Calculated properties

Within DFT-HSE06, a Si vacancy near the interface of SiO2 on the polar faces of 4H-SiC (model 4) (C-coordinated site (CN = 4) in 4H-SiC, d = 3.8 Å from interface 2, (000-1) C face in contact with SiO2) (remark: one site in one model; the defect moves or rebonds away from this site; this method missed its lab check; includes rebonding) is found to have a vertical level above valence band of 4H-SiC (charge +1 to 0) of 2.64 eV, a relaxation energy after the vertical transition (charge +1 to 0) of 0.64 eV, a vertical level above valence band of 4H-SiC (charge 0 to +1) of 1.29 eV, a relaxation energy after the vertical transition (charge 0 to +1) of 0.72 eV and a mass-weighted displacement ΔQ between the charge states (+1/0) of 11.0 amu^½ Å.